Computed values

[r²SCAN] Cs₂K(CO₃)₂ (C2/m): field gradient Vzz (Cs) = 9.87 ×10²¹ V/m², field gradient's asymmetry (Cs) = 0.01, quadrupole coupling size (Cs) = 0.819 MHz, highest NQR line (Cs) = 0.175 MHz, field gradient Vzz (K) = 1.76 ×10²¹ V/m², field gradient's asymmetry (K) = 0.15
[r²SCAN] Tl₂AgInF₆ (Fm3̄m): field gradient Vzz (Tl) = 0.00 ×10²¹ V/m², field gradient Vzz (Ag) = 0.00 ×10²¹ V/m², field gradient Vzz (In) = 0.00 ×10²¹ V/m², field gradient Vzz (F) = 8.07 ×10²¹ V/m², field gradient's asymmetry (F) = 0.00
[r²SCAN] Na₂CaLuF₈ (I4̄m2): field gradient Vzz (Ca) = -0.58 ×10²¹ V/m², field gradient's asymmetry (Ca) = 0.00, quadrupole coupling size (Ca) = 0.572 MHz, highest NQR line (Ca) = 0.123 MHz, field gradient Vzz (Lu) = -1.00 ×10²¹ V/m², field gradient's asymmetry (Lu) = 0.00
[r²SCAN] SrRh₂B₂ (I4/mmm): field gradient Vzz (B) = 1.07 ×10²¹ V/m², field gradient's asymmetry (B) = 0.00, quadrupole coupling size (B) = 1.05 MHz, highest NQR line (B) = 0.527 MHz
[r²SCAN] CuAgAu₄ (C2/m): field gradient Vzz (Cu) = 0.80 ×10²¹ V/m², field gradient's asymmetry (Cu) = 0.98, quadrupole coupling size (Cu) = 4.24 MHz, highest NQR line (Cu) = 2.44 MHz, field gradient Vzz (Ag) = -2.38 ×10²¹ V/m², field gradient's asymmetry (Ag) = 0.96
[r²SCAN] DyPtSi (Pnma): field gradient Vzz (Si) = 2.48 ×10²¹ V/m², field gradient's asymmetry (Si) = 0.12
[r2SCAN+rVV10] Ba₂PdCl₆ (P2₁/c): field gradient Vzz (Ba) = 6.06 ×10²¹ V/m², field gradient's asymmetry (Ba) = 0.44, quadrupole coupling size (Ba) = 34.6 MHz, highest NQR line (Ba) = 17.8 MHz
[r²SCAN] AcZn₃N₃ (P6₃/m): field gradient Vzz (Zn) = 17.8 ×10²¹ V/m², field gradient's asymmetry (Zn) = 0.10, quadrupole coupling size (Zn) = 52.6 MHz, highest NQR line (Zn) = 15.8 MHz, field gradient Vzz (Ac) = -11.0 ×10²¹ V/m², field gradient's asymmetry (Ac) = 0.00
[r2SCAN+rVV10] KAmSe₄ (P4/nbm): field gradient Vzz (K) = -0.98 ×10²¹ V/m², field gradient's asymmetry (K) = 0.00, quadrupole coupling size (K) = 1.42 MHz, highest NQR line (K) = 0.712 MHz, field gradient Vzz (Se) = 51.3 ×10²¹ V/m², field gradient's asymmetry (Se) = 0.30
[r²SCAN] MgV₄GaC₂ (P6̄m2): field gradient Vzz (Mg) = -1.27 ×10²¹ V/m², field gradient's asymmetry (Mg) = 0.00, quadrupole coupling size (Mg) = 6.12 MHz, highest NQR line (Mg) = 1.83 MHz, field gradient Vzz (Ga) = -13.3 ×10²¹ V/m², field gradient's asymmetry (Ga) = 0.00
[r²SCAN] Ca₂MgZn₄Si₃ (P4̄m2): field gradient Vzz (Ca) = -1.33 ×10²¹ V/m², field gradient's asymmetry (Ca) = 0.96, quadrupole coupling size (Ca) = 1.31 MHz, highest NQR line (Ca) = 0.253 MHz, field gradient Vzz (Mg) = -1.52 ×10²¹ V/m², field gradient's asymmetry (Mg) = 0.00
[r²SCAN] Cr₂RhIr (Pmm2): field gradient Vzz (Rh) = -2.02 ×10²¹ V/m², field gradient's asymmetry (Rh) = 0.37
[r²SCAN] MoPt2-type VNi₂: field gradient Vzz (V) = 1.21 ×10²¹ V/m², field gradient's asymmetry (V) = 0.88, quadrupole coupling size (V) = 1.52 MHz, highest NQR line (V) = 0.299 MHz, field gradient Vzz (Ni) = 1.87 ×10²¹ V/m², field gradient's asymmetry (Ni) = 0.28
[r²SCAN] K₂ScF₅ (C2/m): field gradient Vzz (Sc) = -1.41 ×10²¹ V/m², field gradient's asymmetry (Sc) = 0.92, quadrupole coupling size (Sc) = 7.52 MHz, highest NQR line (Sc) = 1.46 MHz
[r2SCAN+rVV10] Cs₂LiEuI₆ (Fm3̄m): field gradient Vzz (Cs) = -0.32 ×10²¹ V/m², field gradient's asymmetry (Cs) = 0.00, quadrupole coupling size (Cs) = 0.026 MHz, highest NQR line (Cs) = 0.006 MHz, field gradient Vzz (Li) = 0.00 ×10²¹ V/m², field gradient Vzz (I) = 12.0 ×10²¹ V/m²
[r2SCAN+U] LiTiSi₂O₆ pyroxene: field gradient Vzz (Li) = -0.151 ×10²¹ V/m², field gradient's asymmetry (Li) = 0.08, quadrupole coupling size (Li) = 0.146 MHz, highest NQR line (Li) = 0.073 MHz, field gradient Vzz (Ti) = 8.29 ×10²¹ V/m², field gradient's asymmetry (Ti) = 0.31